## Lu5In3 [P63/mcm], r2SCAN structure
LAK + Boltzmann transport with a constant mean free path results
remark: the same calculation in r2SCAN missed its lab check; a lower, magnetic state may exist; a component's sign depends on the scattering that is assumed
295 K ordinary Hall coeff. (low field, B along a, − for electrons, + for holes): 3.64 ×10⁻¹⁰ m³/C
ordinary Hall coefficient R_0 in the low-field limit (T = 295 K, H ∥ c, negative for electrons): -1.47 ×10⁻¹⁰ m³/C
direction-averaged ordinary low-field Hall coefficient R_H at 295 K (negative for electrons): 1.94 ×10⁻¹⁰ m³/C

## an O vacancy near the interface of amorphous SiO2 on amorphous InGaZnO4 (model 2), 0.5 Å into the amorphous InGaZnO4 from interface 1
hybrid DFT (HSE06) results
remark: one site in one model; shallow levels aren't counted; includes a wider rearrangement of the stack; a lower structure may be missing
q for E_VBM ≤ E_F ≤ E_CBM in a-InGaZnO4: 2 e

## amorphous multicomponent oxide with In, Ga and Zn cations in a mole ratio of 1:3:2, Ga atom (neighbours O at 1.82, 1.83 and 1.83 Å; H at 1.69 Å; nearest metal Zn at 2.98 Å; 1.69 Å from the defect) at an O vacancy holding two H (charge +2; as one H on metal and a hydroxyl; the missing O was bonded to 2 In, 1 Ga and 1 Zn; nearest metals Ga at 1.7 Å, In at 2.2 Å, Zn at 2.6 Å, In at 2.7 Å and Ga at 3.7 Å)
HSE06 ΔSCF on r2SCAN geometries results
remark: not checked against measurements; a learned potential made the glass; without the cell's charged background, about 0.2 eV higher per unit of positive charge
Ga 2p core-level shift (CLS) from the mean Ga binding energy in the pristine film: -0.09 eV

## reaction Ni(CH2CHCH2)Cp(g) + 2 SiH4(g) → NiSi2(s) + 8/5 CpH(g) + 21/5 H2(g)
ωB97M(2) with measured sublimation enthalpies and rev-vdW-DF2's formation energy of the solid results
remark: the same calculation in ωB97M-V missed its lab check
ΔH(298 K) of reaction: -0.32 eV

## bare Pd(111), surface Pd atom (bonded to 9 Pd, and to Si of the adsorbate; 0.1 Å above the adsorbate-free surface's top heavy atom) beside the adsorbed product of the step SiMe3(NMe2) → SiMe3* + NMe2*, coverage 0.95 per nm²
r2SCAN+rVV10 results
remark: the product may have lower forms
shortest Pd–Pd bond length: 2.74 Å
max. Pd-Pd bond distance: 2.81 Å
bond length between surface Pd and adsorbate Si: 2.30 Å

## gas-phase dissociative electron attachment e⁻ + c-C5F10 → C5F9⁻ (SMILES F[C]1C(F)(F)C(F)(F)C(F)(F)C1(F)F) + F, parent molecule: decafluorocyclopentane
ωB97M-V//ωB97X-D3(BJ) results
remark: not checked against measurements
thermochemical threshold E_th(0 K): 1.63 eV

## CHCHC adsorbed on Si-terminated ZrSi2(021) (axes c < a < b)
r2SCAN+rVV10//rev-vdW-DF2 results
remark: the same calculation in rev-vdW-DF2 missed its lab check
formation energy with CH4(g) and H2(g) as reference states: 3.30 eV

## amorphous SiO2 with 4.1 OH/nm², reaction O-H* + MoO2Cl2 → O-MoO2Cl* + HCl at a full inhibitor layer of hexamethyldisilazane (bound by SiMe3(NHSiMe3) + H* → SiC3H9* + SiC3H11N; 2.8 per nm²), less one molecule per cell,, 1.45 nm² cell
optB88-vdW//r2SCAN+rVV10 results
remark: not checked against measurements; one patch of a glass that a learned potential made; the slab has a lower form
ΔE_TS (vs. separated reactants): 0.14 eV
transition-state energy relative to the adsorbed state: 0.82 eV
E(adsorbed products) − E(separated reactants): -0.40 eV
overall reaction energy, separated reactants to separated products: 0.04 eV

## adsorbed SiH4 on W(110)
RPBE//rev-vdW-DF2 results
remark: the same calculation in rev-vdW-DF2 missed its lab check
surface binding energy of the adsorbate, E_b (negative if bound): -2.10 eV

## Sc3Rh5B2 [P4/mbm], r2SCAN structure
r2SCAN + spin-orbit coupling + Boltzmann transport with a constant relaxation time results
remark: the same calculation in r2SCAN missed its lab check on Hall coefficients for a constant mean free path; so anisotropic that a polycrystal's value can lie far from the mean
295 K ordinary Hall coeff. (low field, B along a, − for electrons, + for holes): 4.80 ×10⁻¹⁰ m³/C
ordinary Hall coefficient R_0 in the low-field limit (T = 295 K, H ∥ c, negative for electrons): 11.0 ×10⁻¹⁰ m³/C
direction-averaged ordinary low-field Hall coefficient R_H at 295 K (negative for electrons): 6.88 ×10⁻¹⁰ m³/C

## clean (110) surface of tantalum, reaction BuSH → SH* + C4H9* (BuSH = butanethiol), 1.23 nm² cell
optB88-vdW//r2SCAN+rVV10 results
remark: r2SCAN+rVV10 missed its lab check on barriers; a lower path may exist
transition-state energy relative to the adsorbed state: 0.62 eV
ΔE_TS (vs. separated reactants): -1.15 eV

## the reaction CH3NH2* → CH3NH* + H* on Si-terminated TaSi2(10-12)
optB88-vdW//rev-vdW-DF2 results
remark: the same calculation in rev-vdW-DF2 missed its lab check
forward barrier E_a,fwd, referenced to the adsorbed reactant: 0.97 eV
transition-state energy referenced to the vapour-phase reactant: -0.07 eV

## baddeleyite (ZrO2), vacancy–Cl complex (V_O–Cl_O), charge -2, spin 1/2, on the O site with 4 Zr at a mean 2.21 Å and the O site with 3 Zr at a mean 2.09 Å, about C1 symmetry, nucleus: Zr with 6 O at 2.08 to 2.28 Å, 3.28 Å from the atom with the most spin
hybrid DFT (HSE06) results
Voronoi spin population of the atom: 0.086 electrons
net s-electron spin within the atom's projector augmented-wave sphere: 0.007 electrons
p-orbital spin population in the atom's PAW sphere: 0.001 electrons
integrated d spin density inside the atomic PAW sphere: 0.047 electrons
f-projected spin magnetization within the atom's PAW sphere: 0.001 electrons

## formation of a rearranged SeO2Br⁺ ion via e⁻ + SeO2Br2 → SeO2Br⁺ + Br + 2e⁻ in the gas phase
PBE0-D3(BJ)//ωB97X-D3(BJ) results
remark: not checked against measurements
thermochemical threshold E_th(0 K): 10.71 eV

## BiSbTe3 [P2/m], Hf on Bi's site, an ordered alloy
hybrid DFT (HSE06) results
d_NN(Hf–Te) at q = +1: 2.90 Å
Hf dopant offset from the lattice site at q = +1: 0.24 Å

## amorphous InGaZnO4, O atom (neighbours Ga at 1.91 Å (which has 5 O), Zn at 2.01 Å (5 O), In at 2.08 Å (4 O); 2.61 Å from the defect) at an O vacancy (charge 0; the missing O was bonded to 2 In, 1 Ga and 1 Zn; nearest metals In at 1.8 Å, Zn at 1.9 Å, Ga at 2.2 Å, In at 2.7 Å and Zn at 3.2 Å), 1 eV broadening, energy scale calibrated to ZnO's measured peak
LAK with a full core hole on r2SCAN geometries results
remark: not checked against measurements; a learned potential made the glass
oxygen K-edge photoabsorption cross section at peak 1 of 3: 1.03 Mb
X-ray absorption cross-section σ at the 2nd of 3 O K-edge peaks: 0.61 Mb
oxygen K-edge X-ray absorption cross section at peak 3 of 3: 0.37 Mb

## interstitial C atom at the commensurate interface between the Si-terminated (111) surfaces of NiSi2 and 3C-SiC, one solute atom per 1.13 nm², matched at 9:13 surface cells, rotated by 13.9°, SiC strained by 2.9% and 2.9%
DFT (r2SCAN) results
remark: not checked against measurements; an idealized interface, with no sites tried inside the SiC
ground-state-site segregation energy from an interstitial site in bulk NiSi2 (negative if energetically favourable): -1.87 eV

## the gas-phase oxidative addition Ir(C2H4)Cp + SiH2Cl2 → IrH(SiHCl2)(C2H4)Cp
r2SCAN-D4//ωB97X-D3(BJ) results
remark: the same calculation in ωB97M-V missed its lab check on transition metals' reaction enthalpies
heat of reaction ΔH at 298 K: -273.1 kJ/mol

## diamond-cubic Ge, Si–B complex (Si_Ge–B_Ge), at the measured lattice, charge -1, atom: Ge with 1 Si at 2.44 Å and 3 Ge at 2.45 to 2.47 Å, 2.4 Å from the defect
r2SCAN ΔSCF results
remark: such values missed their lab check; one k-point can split like atoms by about 0.3 eV
Ge 2p BE shift vs. pristine crystal: -0.24 eV
initial-state contribution to the Ge 2p core-level shift relative to the perfect crystal: -0.25 eV
final-state relaxation contribution to the Ge 2p BE shift from the perfect-lattice value: 0.01 eV

## gaseous WO(OH)⁺, triplet, cation of: hydroxooxotungsten
ωB97X-D3(BJ) results
min. W-O distance (centre to ligand): 1.651 Å
longest centre–ligand distance r_max(W–O): 1.816 Å
O–W–O valence angle: 116 degrees

## polar orthorhombic (Pca21) ZrO2 with N on 3.12% of the anion sites and H on 3.12% of the anion sites, stress-free, Zr32O60N2H2 cell
hybrid DFT (HSE06) results
remark: not checked against measurements
calculated band-gap energy (counting any defect levels): 4.85 eV

## gaseous tetraisopropoxozirconium (Zr(OiPr)4), O atom (bonded to C and Zr; one of 4 alike), isolated molecule
RPBE ΔSCF on r2SCAN+rVV10 geometries results
remark: its lab check passed, but lacked some of these elements
binding energy E_b of the oxygen 1s level with respect to the vacuum level on a scale anchored to one measured peak: 536.15 eV
O 1s XPS peak shift in binding energy, referenced to O with 2 bonded H neighbours in H2O vapour: -3.75 eV

## GeO2 on Ge(001) (model 2), Ge atom (bonded to 4 O at 1.74 to 1.75 Å; 4.4 Å into the amorphous GeO2 from the interface) in a stack
HSE06 ΔSCF results
remark: atoms' shifts narrowly missed their lab check; one small model of the interface; includes this model's interface dipole
Ge 2p CLS vs. mean BE inside the Ge: 2.17 eV

## the gas-phase reaction SiCl(CH3)3 + HOSiH2OSiH2OH → Si(CH3)3(OSiH2OSiH2OH) + HCl, second reactant: a molecular model of a pair of neighbouring silanols; surface modeled: silica
transition-state theory with Eckart tunneling on PBE0-D3(BJ)//ωB97X-D3(BJ) results
remark: not checked against measurements; a proton relay through the neighboring OH wasn't searched, and can be far lower
log₁₀ of the rate coefficient in cm³ molecule⁻¹ s⁻¹ at 100 °C in the high-pressure limit: -28.2
log₁₀ of the rate coefficient in cm³ molecule⁻¹ s⁻¹ at 200 °C in the high-pressure limit: -25.7
log₁₀ of the rate coefficient in cm³ molecule⁻¹ s⁻¹ at 300 °C in the high-pressure limit: -24.1
log₁₀ of the rate coefficient in cm³ molecule⁻¹ s⁻¹ at 400 °C in the high-pressure limit: -22.9

## vapor-phase conversion of Co(CO)3 into CoH2(CO)3 via H2 oxidative addition
PW6B95-D3(BJ)//ωB97X-D3(BJ) results
remark: the same calculation in ωB97M-V missed its lab check on activation energies; a lower saddle may exist
transition-state enthalpy at 298 K (relative to the separated reactants, doublet path, step 2 of 2): 44.0 kJ/mol

## adsorbed CH3CNHCH2 on Rh(111)
r2SCAN+rVV10//rev-vdW-DF2 results
remark: the same calculation in rev-vdW-DF2 missed its lab check; the slab's lower magnetic state isn't used
E_f [CH4(g)/NH3(g)/H2(g) reference]: 2.37 eV

## solution-phase reaction H2O + Ga(OH)2(SbH2)(H2O) → Ga(OH)3(H2O) + SbH3 (solvent: water), undissociated molecules at 1 mol/L in pure water, no explicit solvent
LC-ωPBE-D3(BJ)/SMD//B3LYP-D4 results
remark: checked against only a few measurements
Gibbs free energy of reaction at 25 °C: -0.6 kJ/mol

## the reaction Al(CH3)2Cl* → Al(CH3)2* + Cl* on Al-terminated γ-TiAl(110) precovered with 8.8 Cl per nm², 1.37 nm² cell
rev-vdW-DF2 results
remark: this method missed its lab check on clean surfaces' barriers; the barrier may be far too high, as the path may not begin at the reactant's lowest pose; the surface itself rearranges; counts from the reactant's rearranged layer; the search may have missed a lower arrangement of the layer; may include a further rebuilding of the surface; the layer is metastable; getting through the layer probably has a higher barrier; it binds differently on the clean surface
coverage-induced shift of the transition-state energy from its clean-surface value, both relative to the gas phase: 1.87 eV

## Cl2 at the mono-H-terminated Si(111) surface, one H per topmost Si, coverage 0.87 per nm², reacted: split into 2 × Cl (on Si), 1 Cl-Cl bond opened
ωB97M-V//r2SCAN+rVV10 results
remark: not checked against measurements; other products may be lower
energy change on reactive adsorption of the gas-phase molecule (negative if exothermic): -2.65 eV

## clean (0001) surface of ruthenium, reaction Hf(MeCp)2Me(OMe) → C14H19HfO* + H* (by C-H scission; Hf(MeCp)2Me(OMe) = methoxo(methyl)bis(methylcyclopentadienyl)hafnium) at a full inhibitor layer of aniline (bound by aniline → C6H6N* + ½ H2; 1.9 per nm²), less one molecule per cell,, 1.57 nm² cell, gas at 10 Pa
transition-state theory on rev-vdW-DF2//r2SCAN+rVV10 results
remark: not checked against measurements; an unconfirmed saddle; other bonds change too; with estimated vibrations
Arrhenius activation energy referenced to the adsorbed state at 250 °C: 0.24 eV
log10(k/s⁻¹) from the adsorbed state at 250 °C: 10.8
log10(k_−1/s⁻¹) for the reverse step at 250 °C: 5.6
log10 of the reaction probability per surface collision at 250 °C: 0.0

## amorphous Ga-Zn-O with Ga:Zn = 1:1, O vacancy (charge +1; the missing O was bonded to 4 Zn; nearest metals Zn at 1.9 Å, Zn at 1.9 Å, Zn at 2.1 Å, Zn at 2.8 Å and Ga at 3.3 Å)
HSE06 on r2SCAN geometries results
remark: not checked against measurements; a learned potential made the glass; this form is never the stable one in HSE06
standard deviation of the full EPR spectrum due to In, Ga and H hyperfine splittings: 2.1 mT
standard deviation of the full EPR spectrum due to In, Ga and H hyperfine splittings excluding the largest-contributing nucleus: 1.0 mT
spin PR (fraction of the ~160-atom supercell): 0.049

## bare NiAl(110), surface Ni atom (bonded to 6 Al and 4 Ni, and to I of the adsorbate; level with the adsorbate-free surface's top heavy atom) beside intact adsorbed SiI4, coverage 1.08 per nm²
r2SCAN ΔSCF on r2SCAN+rVV10 geometries results
remark: its lab check passed, but had no case like this; at best metastable, as a reacted form is lower
Ni 2p3/2 BE (vs. E_F, one-point calibration to experiment): 852.62 eV
binding energy offset of the nickel 2p3/2 photoemission peak from the substrate's own peak: -0.25 eV
initial-state component of the Ni 2p3/2 binding energy shift with respect to the substrate line: -0.15 eV
final-state term of ΔE_B(Ni 2p3/2) relative to the substrate peak: -0.10 eV